monoclinic HfO2 [P21/c], N–Ca defect pair (N_O–Ca_Hf), charge -2, spin 1/2, on the O site with 4 Hf at a mean 2.20 Å, about C1 symmetry, nucleus: Hf with 6 O at 2.04 to 2.30 Å and 1 N at 2.14 Å, 2.14 Å from the atom with the most spin
functional: HSE06
remark: the isotropic part lacks core polarization
¹⁷⁷Hf HFC principal value Aii (lowest in magnitude): -17.3 MHz
¹⁷⁷Hf A-tensor eigenvalue of intermediate magnitude: -19.3 MHz
¹⁷⁷Hf A-tensor eigenvalue of largest magnitude: -21.3 MHz

theta-Al2O3, Hf–F defect pair (Hf_Al–F_O), charge -1, spin 1/2, on the O site with 3 Al at a mean 1.83 Å and the Al site with 6 O at a mean 1.93 Å, about C1 symmetry, nucleus: Hf with 5 O at 2.07 to 2.38 Å and 1 F at 2.20 Å, part of the defect and with the most spin
functional: HSE06
remark: hardly checked against measurements for such a metal; the orbital term is left out, and may be large; the isotropic part lacks core polarization
¹⁷⁷Hf HFC principal value Aii (lowest in magnitude): -1.22 MHz
¹⁷⁷Hf A-tensor eigenvalue of intermediate magnitude: 32.0 MHz
¹⁷⁷Hf A-tensor eigenvalue of largest magnitude: 55.5 MHz

hafnon (HfSiO4), Y–Al defect pair (Y_Hf–Al_Si), charge -1, spin 1/2, about Cs symmetry, nucleus: Hf with 8 O at 2.02 to 2.30 Å, 4.47 Å from the atom with the most spin
functional: HSE06
remark: the isotropic part lacks core polarization
¹⁷⁷Hf HFC principal value Aii (lowest in magnitude): -1.39 MHz
¹⁷⁷Hf A-tensor eigenvalue of intermediate magnitude: -1.46 MHz
¹⁷⁷Hf A-tensor eigenvalue of largest magnitude: -1.57 MHz